compound  system  method  remark  result
amorphous InGaZnO₄ cooled from the melt at 270 K/ps  O atom (neighbours Zn at 2.03 Å (which has 5 O), In at 2.09 Å (4 O), Zn at 2.20 Å (5 O), In at 2.21 Å (6 O); 3.37 Å from the defect) at an O vacancy holding one H (charge 0; as H on metal; the missing O was bonded to 1 In, 1 Ga and 2 Zn; nearest metals Ga at 1.8 Å, Zn at 1.9 Å, Zn at 2.2 Å, In at 2.4 Å and Zn at 3.4 Å)  LAK on r2SCAN geometries  a learned potential made the glass; it may ionize in a larger cell; this form is never the stable one in HSE06  net s spin on the atom (in its PAW sphere) 0.004 electrons; net p spin on the atom (in its PAW sphere) 0.048 electrons
amorphous GaZnO_x (Ga/Zn = 2/1)  Zn atom (neighbours O at 1.92, 1.95, 2.05 and 2.15 Å; nearest metal Ga at 2.95 Å; 5.34 Å from the defect) at an O vacancy holding one H (charge 0; as H on metal; the missing O was bonded to 3 Ga; nearest metals Ga at 2.2 Å, Ga at 2.3 Å, Ga at 2.4 Å, Ga at 2.7 Å and Zn at 3.0 Å)  r²SCAN  a learned potential made the glass; this form is never the stable one in HSE06  net s spin on the atom (in its PAW sphere) 0.002 electrons; net p spin on the atom (in its PAW sphere) 0.000 electrons; net d spin on the atom (in its PAW sphere) 0.000 electrons
amorphous indium gallium zinc oxide with an atomic ratio of In:Ga:Zn = 2:3:1  O atom (neighbours Ga at 1.86 Å (which has 4 O), In at 2.10 Å (4 O), In at 2.27 Å (6 O); 3.09 Å from the defect) at an O vacancy with one H 3.0 Å away (charge 0; as H on metal; the missing O was bonded to 2 In, 1 Ga and 1 Zn; the metals nearest to the vacant site are In at 1.9 Å, In at 2.0 Å, In at 2.6 Å, In at 2.9 Å and In at 3.4 Å)  LAK on r2SCAN geometries  a learned potential made the glass; the structure isn't a minimum in HSE06; this form is never the stable one in HSE06  net s spin on the atom (in its PAW sphere) 0.008 electrons; net p spin on the atom (in its PAW sphere) 0.091 electrons